Calculated properties

Compound & System & Functional & Remark & Local spin population from Voronoi analysis [electrons] \\
\hline
silicon (Si) & substitutional technetium impurity, charge +1, spin 1, about Td symmetry, nucleus: Si with 4 Si at 2.35 to 2.37 Å, 3.89 Å from the atom with the most spin, mean of 12 alike & DD-PBE0 on HSE06 geometries & not fully relaxed & 0.020 \\